Calculated properties

tetragonal Be2TeS (P-4m2) | rSCAN | energy of mixing from BeTe and BeS in the F-43m structure 109.0 meV/atom